DFT results

Compound & Case & Method & Remark & Core-level C 1s binding-energy shift (relative to C bonded to 3 H and Zn in gaseous ZnMe2, after adding the adsorbate-free surface's work function) [eV] & Final-state (screening) part of the C 1s shift (relative to C bonded to 3 H and Zn in gaseous ZnMe2, after adding the adsorbate-free surface's work function) [eV] \\
\hline
bare NiAl (110) substrate & C atom (in CH3Zn; bonded to 3 H and Zn) of reacted ZnMe2 (split into CH3Zn (on Al and Ni) and CH3 (on Al and Ni)), at a coverage of 1.08/nm² & r2SCAN ΔSCF on r2SCAN+rVV10 geometries & not checked against measurements; other products may be lower; the hole is probably overscreened in this small cell & -1.56 & -2.05 \\